crystal & space group & case & theory & remark & result \\
\hline
a single Co adatom on Al(111) under 1.5% of biaxial tension & - & - & r²SCAN+rVV10 & this method missed its lab check on metal adatoms; the adatom is metastable, as it's lower once it enters or rearranges the surface; functionals disagree on its spin & adatom adsorption energy, E_ads = E(slab+atom) − E(slab) − E(atom) -3.230 eV \\
InGaZnO₄ in the amorphous state & - & reaction Zn-O + HCl → Zn-Cl + H-O of one molecule with one Zn-O bond, at one 1.97 Å bond picked for a low product, with the attacked Zn bonded to 4 O, and the leaving O to 2 Zn and 2 In at angles of 84°, 113° and 166° to the bond & PBE0-D3(BJ) on r²SCAN+rVV10 geometries & the same calculation in r2SCAN+rVV10 missed its lab check on reaction energies; a learned potential made the glass; other bonds change too; the search is unsure in glasses with a metal; the molecule falls apart with no barrier; the attacked bond doesn't fully break & reaction energy relative to the gas-phase molecule and the pristine glass (negative = exothermic) -1.13 eV \\
near-interface N_O in an a-HfO₂/a-InGa₃Zn₂O₈ stack & - & mixed Ga/Hf coordination (2 Ga, 1 Hf), 1.5 Å inside a-InGa₃Zn₂O₈ from interface 1 & HSE & one site in one model; the glass itself may hold the carrier; a nearby site is lower; a lower state of another sort isn't counted; includes a wider rearrangement of the stack; not converged with the cell's size; an unsure charge correction; this method missed its lab check; includes rebonding & total mass-weighted displacement, +3/+1 46.2 amu^½ Å \\
4H-silicon carbide & P6₃mc & pair made of substitutional Be on the Si site and substitutional vanadium on the Si site, 4H polytype, charge -2, spin 1/2, on the hexagonal site of Si and the quasi-cubic site of Si, about Cs symmetry, nucleus: C with 3 Si at 1.85 to 1.88 Å and 1 V at 1.98 Å, 1.98 Å from the atom with the most spin, mean of 2 alike & r²SCAN on HSE06 geometries & - & local spin population from Voronoi analysis -0.004 electrons \\
Mg substituting for Rh at the Σ5 (310)[001] symmetric tilt grain boundary in CsCl-type RhAl & - & substituting for Rh 2.1 Å from the boundary plane, one solute atom per 0.84 nm² & r²SCAN & not checked against measurements & bulk-to-segregation-site energy difference for the solute, substitutional in bulk RhAl as reference (negative = exothermic segregation) -0.70 eV \\
Ti-alloyed polar Pca2₁ ZrO₂ with Ti on 12.5% of cation sites & - & Zr₂₈Ti₄O₆₄ SQS (one configuration), (001) film strained biaxially by 0%, collective polarization reversal, anions crossing the cation planes, Pbcm-mediated & GGA-PBEsol & the same calculation in r2SCAN+rVV10 missed its lab check; real films switch at far lower fields & intrinsic E_c from the steepest slope of the path (forward) 12.6 MV/cm; ideal coercive field from the steepest point of the switching energy profile, backward 12.6 MV/cm \\
fluorinated α-Al2O3(0001), with 10.2 F per nm² & - & reaction Al* + 3 F* + CH3SH(g) → Al vacancy + AlF2(SCH3)(g) + HF(g) at a top Al atom (originally bonded to 3 F and 3 O), in a rebuilt form of the surface, 1.37 nm² cell & ωB97M-V//r²SCAN+rVV10 & r2SCAN+rVV10 missed its lab check on which materials etch; the surface has many rebuilt forms, and lower ones may exist & ΔE_overall per atom removed 5.38 eV \\
cubic indium(III) oxide & - & Zn–Zn complex (Zn(In)–Zn(In)), charge 0, on the In site with 6 O at 2.13 to 2.23 Å, atom: O with 1 O at 1.52 Å, 1 Zn at 2.06 Å and 2 In at 2.43 to 2.45 Å, 2.1 Å from the defect & r²SCAN ΔSCF & such values missed their lab check & initial-state O 1s binding-energy shift with respect to the pristine crystal 1.93 eV \\
M-phase (P21/c) HfO₂ (001) film with 2 layers of metal ions and vacuum on both sides & - & H₂O adsorbed on both faces, 2 per 26 Å² on each & r²SCAN+rVV10 & not checked against measurements; the bare film is only metastable; sensitive to the arrangement of H & shift in bulk-based ionization potential from the bare-slab value (averaged over both surfaces) -1.12 eV \\
Cl_O in amorphous In-Ga oxide (In:Ga = 2:1) & - & averaged over sites & DD-PBE0 & a learned potential made the glass; not checked against measurements; only 4 of 8 sites gave a value; the sites that gave a value needn't be typical; some of the neutral vacancies are shallow in r2SCAN, and may ionise in a larger cell & Fermi level, counted upwards from the conduction band minimum, at which the ion takes two electrons and parts into a neutral O vacancy and a distant ion (charge +1) 0.43 eV \\
saddle point for the gas-phase Si(CH₃)₄ + N₂H₄ → Si(CH₃)₃(NHNH₂) + CH₄ protonolysis reaction & - & along the singlet reaction coordinate & ωB97X-D3(BJ) & - & modulus of the imaginary frequency ω‡ 760 cm^-1; Σq_Hirshfeld (atoms of reactant 1) -0.23 e \\
a single Mn adatom on bare WC(0001), ending in W & - & unreacted with the surface & GGA-PBEsol & the same calculation in r2SCAN+rVV10 missed its lab check & adatom adsorption energy vs. free atom, sign chosen so that positive means bound 3.49 eV \\